Q: What does r2SCAN ΔSCF give for the nearest metal to an H on metal at an O vacancy holding one H (charge -1; with two electrons trapped on metals) in indium gallium oxide (amorphous, 3 In per 1 Ga) (remark: not checked against measurements; a learned potential made the glass; most sites may ionize in a larger cell; some sites aren't minima in HSE06; some sites include a lasting rearrangement of the glass; most sites are probably less stable than at charge +1)?
A: The 1σ of the Ga 2p CLS (N = 7 sites with Ga as that atom) is 0.13 eV.

Task: estimate the LAK ΔSCF on r2SCAN geometries result for the metal atom (of those within 4 Å) whose 1s level changes most at interstitial H (charge +1) in amorphous In-Ga-Zn oxide (In:Ga:Zn = 2:3:1) (remark: not checked against measurements; a learned potential made the glass; some sites include a lasting rearrangement of the glass).
Answer: 1σ of the Ga 2p CLS (N = 20 sites with Ga as that atom) 0.24 eV